Computed values

| Compound | Theory | Remark | Si-F separation at the saddle point for the dissociating bond [Å] | Imaginary frequency of the transition state (magnitude, rigid slab) [cm-1] | net adsorbate charge at the transition state from Bader analysis [e] | Zero-point energy correction to the forward activation energy [eV] |
|---|---|---|---|---|---|---|
| loss of one F atom from adsorbed SiHF₃ to the Rh(211) surface, leaving SiHF₂* and F* | rev-vdW-DF2 | it probably has a faster way to split; DFT didn't follow the whole path | 1.68 | 147 | -0.21 | -0.03 |
| the reaction SiCl2F2* → SiCl2F* + F* on Ru/Si-terminated CsCl-type RuSi(110) | rev-vdW-DF2 | DFT didn't follow the whole path | 2.13 | 107 | -0.65 | -0.05 |
| the reaction SiF2CH3* → SiFCH3* + F* on Mo(110) | rev-vdW-DF2 | - | 2.35 | 117 | -0.80 | -0.04 |
| dissociation of adsorbed SiF₃CH₃ into SiF₂CH₃* and F* on Si-terminated NbSi₂(101̄2) | rev-vdW-DF2 | - | 1.77 | 78 | -0.33 | -0.03 |
| SiF₃N(CH₃)₂* → SiF₂N(CH₃)₂* + F* on the Mo/Si-terminated (110) surface of tetragonal MoSi₂ | rev-vdW-DF2 | DFT didn't follow the whole path | 1.67 | 86 | -0.30 | -0.02 |
| surface reaction SiF₂N(CH₃)₂* → SiFN(CH₃)₂* + F* on the Si-terminated MnP-type RhSi(011) surface (axes b < a < c) | rev-vdW-DF2 | - | 2.07 | 210 | -0.34 | -0.04 |
| bond-breaking step that turns adsorbed SiClF₃ into adsorbed SiClF₂ plus fluorine adatom on Ni/Si-terminated NiSi(111) | rev-vdW-DF2 | the saddle is mainly another motion than the bond's breaking | 1.69 | 68 | -0.41 | -0.04 |
| the reaction SiF2I* → SiFI* + F* on Ni-terminated δ-Ni2Si(100) (axes b < a < c) | rev-vdW-DF2 | - | 2.47 | 88 | -0.52 | -0.03 |
| the reaction SiFCH3* → SiCH3* + F* on Co/Si-terminated CoSi(100) | rev-vdW-DF2 | - | 2.09 | 90 | -0.17 | -0.01 |
| elementary step SiF₃I* + * → SiF₂I* + F* on tetragonal WSi₂(112) with Si termination | rev-vdW-DF2 | - | 1.78 | 88 | -0.55 | -0.04 |
| loss of one F atom from adsorbed SiHF₂ to the Ir(111) surface, leaving SiHF* and F* | rev-vdW-DF2 | - | 2.15 | 134 | 0.12 | -0.05 |
| dissociation of adsorbed SiF₃CH₃ into SiF₂CH₃* and F* on Si-terminated CoSi₂(111) | rev-vdW-DF2 | - | 1.79 | 164 | -0.34 | -0.03 |
| SiF₂CH₃_ad → SiFCH₃_ad + F_ad on IrSi (011) (Si-terminated, axes b < a < c) | rev-vdW-DF2 | - | 2.05 | 82 | 0.04 | -0.01 |
| SiF₃_ad → SiF₂_ad + F_ad on PtSi (011) (Si-terminated, axes b < a < c) | rev-vdW-DF2 | - | 2.44 | 48 | -0.36 | -0.04 |
| decomposition of SiF₃I* into SiF₂I* and F* over Si/Ti-terminated TiSi₂(131) in the C54 phase (lattice constants ordered a < b < c) | rev-vdW-DF2 | DFT didn't follow the whole path | 1.67 | 141 | -0.29 | -0.02 |
| dissociation of adsorbed SiF₃ into SiF₂* and F* on Si-terminated TaSi₂(101̄2) | rev-vdW-DF2 | - | 2.25 | 43 | -0.86 | -0.03 |